* Al1 B2 (P6/mmm, #191), cadmium atom occupying an aluminum lattice site (Cd_Al), 1/8 substitution: DFT-PBEsol DOS within ~0.4 eV of E_F 0.140 states/eV per atom